orthorhombic MnFe2Ga [Immm], (010) surface plane, film 6.0 angstroms in thickness
functional: HSE06 hybrid DFT
computed band gap: 0.00 eV

tetragonal Ti5RuFe4 [P4/mmm], (110) surface plane, film 8.3 angstroms in thickness
functional: HSE06 hybrid DFT
computed band gap: 0.00 eV

Ti3Sn5O16 [C2]
functional: mBJ
computed band gap: 4.08 eV

monoclinic K2S2O5 [P21/m], (010) surface plane, film 12.3 angstroms in thickness
functional: r2SCAN meta-GGA
computed band gap: 3.57 eV

triclinic BiSb3Se8 [P1]
functional: HSE06+D3
computed band gap: 1.26 eV

tetragonal KMnTe2 [I-4m2]
functional: HSE06 hybrid DFT
computed band gap: 0.00 eV

V2CSn MAX phase
functional: HSE06 hybrid DFT
computed band gap: 0.00 eV

Y4Al2O, (100) thin film, slab thickness of about 11 Å, indexed in the ordered cell, Y atoms nearest the surface replaced with Sc
functional: r2SCAN meta-GGA
computed band gap: 0.00 eV

Nb5C2 [C2/c], (001) surface, 13.6 Å film
functional: r2SCAN meta-GGA
computed band gap: 0.00 eV

tetragonal Nb2MoNi [P4/mmm], (110) surface plane, film 6.8 angstroms in thickness
functional: HISS
computed band gap: 0.00 eV

tetragonal TaPtZn2 [P4mm], (110) surface plane, film 6.0 angstroms in thickness
functional: r2SCAN meta-GGA
computed band gap: 0.00 eV

triclinic Zn3Sb2 [P-1], (100) surface plane, film 16.9 angstroms in thickness
functional: GGA-PBEsol
computed band gap: 0.30 eV